FeAl2VO6 (space group R3, rhombohedral) (ion: Cu, by: interstitial, directions: 1) was studied in a learned potential (on structures that it relaxed and DFT didn't), where its MLIP migration barrier of interstitial Cu along the lowest-energy path equals 1.81 eV.

MgAl3SnN5 (space group I-4, tetragonal) (ion: Cu, by: interstitial, directions: 1) was studied in a learned potential (on structures that it relaxed and DFT didn't), where its MLIP migration barrier of interstitial Cu along the lowest-energy path equals 2.33 eV.

Gd8V7O24 (space group P-1, triclinic) (ion: Cu, by: interstitial, directions: 1) was studied in a learned potential (on structures that it relaxed and DFT didn't), where its MLIP migration barrier of interstitial Cu along the lowest-energy path equals 3.90 eV.

Within a learned potential (on structures that it relaxed and DFT didn't), LuSiBO5 (space group P2_1/c, monoclinic) (ion: Cu, by: interstitial, directions: 1) is found to have a MLIP migration barrier of interstitial Cu along the lowest-energy path of 3.73 eV.